| Crystal | Symmetry | Functional | Bulk modulus [GPa] | experiment |
|---|---|---|---|---|
| NbAl12 | Im-3, No. 204 | r2SCAN | 82 | - |
| LaSc3Au2 | Pmc2_1, No. 26 | r2SCAN | 71 | - |
| CaB2O2(OH)4 | C2/c | r2SCAN | 77 | - |
| Zr5Ge4 | P4_12_12, No. 92 | r2SCAN | 132 | - |
| monazite terbium phosphate | - | r2SCAN | 139 | - |
| Mg7In3 | C2/m, No. 12 | r2SCAN | 45 | - |
| ilmenite cadmium metastannate | R-3, No. 148 | r2SCAN | 152 | CdSnO3 (phase not stated): bulk modulus = 185 GPa |
| BaSn3Te4 | Cmmm, No. 65 | r²SCAN+rVV10 | 42 | - |
| MnCo5Ga4 | P4/mmm | r2SCAN | 177 | - |
| Ba3Au2Zn2 | Immm, No. 71 | r2SCAN | 30 | - |
| PuCu2 | Imma, No. 74 | r2SCAN | 83 | - |
| Hf3CoNi2Al3 | P-62m | r2SCAN | 159 | - |
| NiPd5Zn6 | Cmmm, No. 65 | r2SCAN | 162 | - |
| Ca2AlMoO5 | Cc, No. 9 | r²SCAN+U | 132 | - |
| Nb6Mo5Fe | Immm, No. 71 | r2SCAN | 209 | - |
| TiMnCoPt | Pmmm, No. 47 | r2SCAN | 163 | - |